Simulation summary

Compound	Space group	Method	Quadrupole coupling size (Mo) [MHz]	Highest NQR line (Mo) [MHz]	Field gradient Vzz (Ge) [×10²¹ V/m²]	Field gradient's asymmetry (Ge)	Quadrupole coupling size (Ge) [MHz]	Highest NQR line (Ge) [MHz]
TiMoGe (titanium molybdenum germanide)	Pnma	r²SCAN	3.32	0.994	-5.96	0.08	28.2	4.71